Relaxed structures from a DFT study of a free-standing (001) film of 6 cation layers cut from monoclinic (P21/c) HfO2; 2×1 cell, bare, doped with 1 Zr for Hf per 53 Å² cell

They can include metastable forms, forms that only their symmetry keeps from distorting, and reference structures, such as a clean host or a free molecule. Many lattices were held, and may come from another functional. Learned potentials proposed many of the starting structures, and made any amorphous part.

A film (23 Hf, 48 O and 1 Zr atoms), relaxed in r2SCAN+rVV10:
72
Lattice="10.1736 0 0 0 5.1829 0 0 0 29.2" pbc="T T F"
O 4.032 1.518 7.004
O 9.118 1.518 7.004
O 1.249 4.174 7.342
O 6.336 4.174 7.343
Hf 2.808 0.243 7.912
Hf 7.895 0.243 7.913
Hf 0.077 2.773 8.154
Hf 5.163 2.773 8.154
O 1.575 1.55 8.663
O 6.662 1.55 8.663
O 3.586 3.878 9.06
O 8.673 3.878 9.061
O 3.945 1.214 9.57
O 9.032 1.214 9.57
O 0.811 3.522 10.077
O 5.898 3.522 10.078
Hf 2.475 2.374 10.472
Hf 7.561 2.374 10.472
Hf 4.719 4.959 10.856
Hf 9.806 4.959 10.856
O 1.269 0.943 11.24
O 6.356 0.943 11.24
O 3.143 3.874 11.796
O 8.23 3.874 11.797
O 3.601 1.347 12.136
O 8.687 1.347 12.136
O 0.38 4.269 12.737
O 5.466 4.27 12.737
Hf 2.061 0.231 13.081
Hf 7.147 0.231 13.082
Hf 4.274 2.815 13.492
Hf 9.361 2.815 13.493
O 0.863 1.681 13.834
O 5.951 1.682 13.834
O 2.716 3.923 14.445
O 7.802 3.923 14.446
O 3.188 1.267 14.744
O 8.274 1.267 14.746
O 5.039 3.507 15.357
O 10.126 3.509 15.358
Hf 1.629 2.375 15.698
Hf 6.716 2.374 15.7
Hf 3.843 4.96 16.109
Hf 8.929 4.959 16.11
O 0.435 0.921 16.454
O 5.525 0.917 16.453
O 2.301 3.844 17.054
O 7.389 3.844 17.056
O 2.759 1.316 17.392
O 7.847 1.317 17.394
O 4.633 4.247 17.95
O 9.717 4.25 17.955
Hf 1.181 0.233 18.334
Hf 6.275 0.226 18.336
Hf 3.428 2.816 18.715
Hf 8.511 2.816 18.723
O 0.007 1.671 19.116
O 5.088 1.662 19.107
O 1.955 3.977 19.621
O 7.027 3.96 19.623
O 2.323 1.315 20.127
O 7.405 1.31 20.123
O 4.323 3.635 20.527
O 9.412 3.64 20.535
Hf 0.754 2.427 21.033
Hf 5.827 2.414 21.024
Zr 8.189 4.949 21.314
Hf 3.1 4.95 21.275
O 4.665 1.007 21.844
O 9.77 1.028 21.865
O 6.963 3.645 22.196
O 1.877 3.68 22.19

A film (23 Hf, 48 O and 1 Zr atoms), relaxed in r2SCAN+rVV10:
72
Lattice="10.1736 0 0 0 5.1829 0 0 0 29.2" pbc="T T F"
O 4.052 1.522 7
O 9.139 1.522 7
O 1.27 4.177 7.337
O 6.357 4.177 7.337
Hf 2.828 0.247 7.908
Hf 7.914 0.247 7.908
Hf 0.097 2.777 8.149
Hf 5.184 2.777 8.149
O 1.594 1.553 8.659
O 6.681 1.553 8.659
O 3.607 3.882 9.056
O 8.693 3.882 9.056
O 3.964 1.218 9.566
O 9.051 1.218 9.567
O 0.832 3.527 10.072
O 5.919 3.528 10.071
Hf 2.493 2.377 10.468
Hf 7.58 2.377 10.468
Hf 4.738 4.962 10.851
Hf 9.825 4.962 10.852
O 1.286 0.948 11.238
O 6.373 0.949 11.238
O 3.162 3.878 11.792
O 8.249 3.878 11.792
O 3.619 1.35 12.133
O 8.705 1.35 12.133
O 0.4 4.271 12.731
O 5.488 4.269 12.729
Hf 2.078 0.234 13.078
Hf 7.165 0.234 13.078
Hf 4.293 2.819 13.488
Hf 9.379 2.819 13.488
O 0.88 1.683 13.832
O 5.965 1.68 13.834
O 2.734 3.926 14.441
O 7.821 3.926 14.441
O 3.205 1.271 14.742
O 8.291 1.271 14.743
O 5.062 3.519 15.348
O 10.146 3.516 15.35
Hf 1.647 2.379 15.695
Hf 6.733 2.379 15.695
Hf 3.861 4.963 16.106
Hf 8.946 4.963 16.106
O 0.452 0.927 16.452
O 5.534 0.934 16.458
O 2.322 3.848 17.05
O 7.406 3.847 17.05
O 2.776 1.32 17.391
O 7.862 1.32 17.392
O 4.659 4.241 17.943
O 9.741 4.246 17.943
Hf 1.2 0.235 18.329
Hf 6.286 0.24 18.335
Hf 3.45 2.818 18.715
Hf 8.529 2.821 18.716
O 0.017 1.666 19.112
O 5.094 1.654 19.127
O 1.973 3.976 19.616
O 7.075 3.996 19.619
O 2.331 1.315 20.126
O 7.428 1.329 20.129
O 9.439 3.645 20.522
O 4.343 3.653 20.526
Hf 0.76 2.422 21.03
Zr 5.837 2.425 21.079
Hf 3.098 4.95 21.275
Hf 8.215 4.963 21.265
O 4.644 1.022 21.875
O 9.767 1.023 21.85
O 1.884 3.675 22.187
O 6.984 3.712 22.2

A film (23 Hf, 48 O and 1 Zr atoms), relaxed in r2SCAN+rVV10:
72
Lattice="10.1736 0 0 0 5.1829 0 0 0 29.2" pbc="T T F"
O 4.027 1.517 7.002
O 9.114 1.517 7.002
O 1.245 4.173 7.341
O 6.332 4.172 7.34
Hf 2.803 0.241 7.91
Hf 7.89 0.242 7.911
Hf 0.072 2.772 8.152
Hf 5.159 2.772 8.152
O 1.571 1.548 8.66
O 6.657 1.548 8.661
O 3.582 3.877 9.059
O 8.668 3.877 9.059
O 3.94 1.213 9.568
O 9.027 1.213 9.568
O 0.806 3.52 10.075
O 5.893 3.521 10.075
Hf 2.469 2.371 10.47
Hf 7.556 2.371 10.47
Hf 4.713 4.956 10.854
Hf 9.8 4.956 10.854
O 1.263 0.94 11.238
O 6.349 0.942 11.239
O 3.137 3.871 11.794
O 8.224 3.871 11.795
O 3.594 1.344 12.134
O 8.681 1.344 12.135
O 0.374 4.265 12.733
O 5.461 4.264 12.734
Hf 2.055 0.227 13.079
Hf 7.141 0.227 13.08
Hf 4.268 2.812 13.49
Hf 9.356 2.812 13.491
O 0.857 1.677 13.832
O 5.941 1.675 13.835
O 2.71 3.919 14.443
O 7.797 3.919 14.444
O 3.181 1.262 14.744
O 8.266 1.264 14.744
O 5.035 3.507 15.354
O 10.124 3.51 15.352
Hf 1.624 2.369 15.697
Hf 6.708 2.371 15.697
Hf 3.835 4.954 16.109
Hf 8.922 4.955 16.105
O 0.422 0.925 16.451
O 5.516 0.919 16.457
O 2.308 3.827 17.052
O 7.377 3.84 17.055
O 2.76 1.31 17.393
O 7.841 1.313 17.396
O 9.707 4.236 17.943
O 4.632 4.241 17.952
Hf 6.265 0.227 18.335
Zr 1.17 0.227 18.351
Hf 3.43 2.81 18.72
Hf 8.5 2.814 18.722
O 5.088 1.661 19.121
O 10.168 1.676 19.125
O 1.961 3.959 19.632
O 7.039 3.976 19.626
O 7.402 1.313 20.133
O 2.314 1.311 20.153
O 4.33 3.639 20.533
O 9.417 3.654 20.527
Hf 0.737 2.424 21.048
Hf 5.826 2.416 21.044
Hf 3.1 4.946 21.288
Hf 8.18 4.951 21.284
O 4.658 1.013 21.859
O 9.732 1.026 21.857
O 1.867 3.68 22.198
O 6.959 3.67 22.192

A film (23 Hf, 48 O and 1 Zr atoms), relaxed in r2SCAN+rVV10:
72
Lattice="10.1736 0 0 0 5.1829 0 0 0 29.2" pbc="T T F"
O 4.044 1.504 7.001
O 9.127 1.508 7.004
O 1.261 4.161 7.334
O 6.351 4.159 7.336
Hf 2.818 0.23 7.908
Hf 7.904 0.232 7.911
Hf 0.088 2.764 8.15
Hf 5.175 2.762 8.148
O 1.584 1.538 8.658
O 6.669 1.535 8.664
O 3.598 3.865 9.053
O 8.686 3.869 9.06
O 3.954 1.2 9.568
O 9.039 1.206 9.57
O 0.828 3.521 10.068
O 5.912 3.516 10.07
Hf 2.486 2.362 10.468
Hf 7.569 2.363 10.473
Hf 4.73 4.946 10.854
Hf 9.813 4.947 10.85
O 1.267 0.945 11.237
O 6.362 0.938 11.246
O 3.165 3.853 11.789
O 8.234 3.865 11.796
O 3.616 1.336 12.136
O 8.696 1.336 12.142
O 0.384 4.249 12.726
O 5.482 4.254 12.735
Zr 2.064 0.222 13.092
Hf 7.156 0.221 13.085
Hf 4.289 2.803 13.495
Hf 9.363 2.806 13.497
O 0.866 1.678 13.849
O 5.959 1.666 13.847
O 2.736 3.904 14.458
O 7.814 3.916 14.451
O 3.203 1.265 14.765
O 8.285 1.261 14.755
O 5.062 3.511 15.357
O 10.144 3.514 15.356
Hf 1.641 2.372 15.712
Hf 6.728 2.368 15.709
Hf 3.859 4.951 16.12
Hf 8.942 4.954 16.119
O 0.445 0.921 16.469
O 5.533 0.92 16.471
O 2.316 3.839 17.065
O 7.404 3.837 17.063
O 2.771 1.31 17.41
O 7.859 1.309 17.407
O 4.651 4.235 17.958
O 9.738 4.236 17.957
Hf 1.196 0.226 18.347
Hf 6.284 0.226 18.348
Hf 3.442 2.81 18.732
Hf 8.529 2.811 18.73
O 0.014 1.658 19.13
O 5.101 1.656 19.131
O 1.971 3.97 19.632
O 7.058 3.969 19.631
O 2.328 1.306 20.145
O 7.414 1.305 20.144
O 4.342 3.636 20.539
O 9.429 3.637 20.538
Hf 0.751 2.411 21.051
Hf 5.838 2.41 21.051
Hf 3.108 4.942 21.291
Hf 8.195 4.942 21.29
O 4.665 1.012 21.865
O 9.751 1.012 21.864
O 1.884 3.667 22.199
O 6.971 3.667 22.198
